| Compound | Case | Theory | Result |
|---|---|---|---|
| C5H5 adsorbate layer on the nickel (111) surface | 1.32 nm² surface supercell | rev-vdW-DF2 | work function at a coverage of 3.0 per nm² 3.60 eV; average Bader charge per adsorbate at a coverage of 3.0 nm⁻² -0.44 e |
| adlayer of NbCp on Si-terminated NbSi2(10-12) | 2.05 nm² surface supercell | rev-vdW-DF2 | work function at a coverage of 3.9 per nm² 3.65 eV; average Bader charge per adsorbate at a coverage of 3.9 nm⁻² 0.45 e |